First-principles data

When the (100) surface of V2Mo5 in C2/m (9.6 Å film) is calculated with hybrid DFT (HSE06), the electron work function is 4.18 eV.